DFT results

1. Ni2Si (space group Pnma), W on Si's site: optB86b-vdW on r2SCAN geometries (remark: not checked against measurements) solution energy of W relative to bulk W and bulk Si 2.77 eV
2. amorphous Hf2Si2O5N2 with one added Rh atom, charge -1, Fermi level at mid-gap, mean over cells' lowest sites: r2SCAN (remark: not checked against measurements; a learned potential made the glass) formation energy in the Rh-rich limit (bulk Rh reference) 2.25 eV, E_sol vs. isolated Rh atom -3.15 eV
3. amorphous GeO2, one He atom, at one cell's lowest site, centred 3.21 Å from the nearest atom of the undisturbed glass, closest contact He to O 3.21 Å: r2SCAN+rVV10 (remark: not checked against measurements; a learned potential made the glass) E(host + dissolved gas) − E(host) − E(free gas) -0.04 eV, ΔZPE of dissolution 0.01 eV
4. TaN (space group P-62m), Mn on the Ta site (Mn_Ta), the lowest of the inequivalent sites, rich limits set by the pure elements or spontaneous vacancies, ignoring other compounds: RPBE on r2SCAN geometries (remark: not checked against measurements; may not be converged with the cell's size) dissolution energy of Mn from bulk Mn (Ta-rich) 1.65 eV, dissolution energy of Mn from bulk Mn (N-rich) -0.32 eV
5. NiSi (space group Pnma), Sb on the Si site (Sb_Si), rich limits set by the pure elements or spontaneous vacancies, ignoring other compounds: RPBE on r2SCAN geometries (remark: not checked against measurements) dissolution energy of Sb from bulk Sb (Ni-rich) 0.66 eV, dissolution energy of Sb from bulk Sb (Si-rich) 1.59 eV
6. TiAl3 (space group I4/mmm), Y on the Ti site (Y_Ti), rich limits set by the pure elements or spontaneous vacancies, ignoring other compounds: RPBE on r2SCAN geometries (remark: not checked against measurements) dissolution energy of Y from bulk Y (Ti-rich) 1.01 eV, dissolution energy of Y from bulk Y (Al-rich) -0.55 eV
7. isolated Rh atom dissolved in bond-switching-generated amorphous SiO2 of standard density, charge +3, Fermi level at mid-gap, mean over cells' lowest sites: HSE06 on r2SCAN geometries (remark: not checked against measurements; the glass is a bond-switching model) E_sol vs. isolated Rh atom 5.32 eV
8. TiSi2 (space group Cmcm), Rh on Si's site, the lowest of the inequivalent sites: optB86b-vdW on r2SCAN geometries (remark: not checked against measurements) solution energy of Rh relative to bulk Rh and bulk Si -0.69 eV
9. V2N (space group P-31m), interstitial B (B_i), most stable site, B taken from α-rhombohedral B: RPBE on rescaled r2SCAN geometries (remark: not checked against measurements; the lowest interstitial has a host atom off its site, which may take a high barrier to reach; in the undisturbed crystal it would dissolve less, bind to vacancies more strongly and perhaps move faster) solution energy E_sol excluding zero-point energy 0.62 eV
10. TiN (space group Fm-3m), Rh on the N site (Rh_N), rich limits set by the pure elements or spontaneous vacancies, ignoring other compounds: optB86b-vdW on r2SCAN geometries (remark: not checked against measurements) dissolution energy of Rh from bulk Rh (Ti-rich) 3.94 eV, dissolution energy of Rh from bulk Rh (N-rich) 6.45 eV
11. Ta2C (space group P-3m1), interstitial Re (Re_i): optB86b-vdW on r2SCAN geometries (remark: not checked against measurements) Re defect formation energy (reference: elemental bulk Re) 7.09 eV
12. Ru2Al3 (space group I4/mmm), Sb on the Ru site (Sb_Ru), rich limits set by the pure elements or spontaneous vacancies, ignoring other compounds: r2SCAN (remark: not checked against measurements) dissolution energy of Sb from bulk Sb (Ru-rich) 3.35 eV, dissolution energy of Sb from bulk Sb (Al-rich) 1.43 eV
13. amorphous La2O3 with one added Au atom, charge +3, Fermi level at mid-gap, mean over cells' lowest sites: DD-PBE0 on r2SCAN geometries (remark: not checked against measurements; a learned potential made the glass; the glass settled further in some cells) E_sol vs. isolated Au atom 0.30 eV
14. Ta (space group P42/mnm), Cr on Ta's site, the lowest of the inequivalent sites: RPBE on r2SCAN geometries (remark: not checked against measurements) Cr defect formation energy (reference: elemental bulk Cr) 0.09 eV
15. Mo3Si (space group Pm-3n), interstitial Cu (Cu_i): RPBE on r2SCAN geometries (remark: not checked against measurements) Cu defect formation energy (reference: elemental bulk Cu) 5.77 eV
16. W2C (space group P-31m), interstitial Pt (Pt_i): RPBE on r2SCAN geometries (remark: not checked against measurements) Pt defect formation energy (reference: elemental bulk Pt) 4.54 eV